Calculated properties

compound  space group  theory  E$_f$ [eV atom⁻¹]
Y$_2$ScTe$_2$  P4/mbm  PBEsol  -1.06
TlHBr$_2$  I4/mcm  r2SCAN  -0.73